We ran PBEsol on the (100) face of ZrCuSi2 (P4/nmm) (3.7 Å slab) and found that its density of states within about 0.2 eV of the Fermi level is 0.682 states/eV per atom.
When the (001) surface of β-MoB (Cmcm) (10.7 Å film) is calculated with LDA, the density of states within about 0.2 eV of the Fermi level is 0.600 states/eV per atom.